Calculated properties

tetragonal ordered Mg0.75Hg0.25Te (space group No. 121), carriers: electrons by PBEsol, with HSE06's band energies → share of electron resistivity from LA and TA phonon scattering (nearest 5%) 0.00 %, electron density-of-states effective mass (HSE06) 0.18 m₀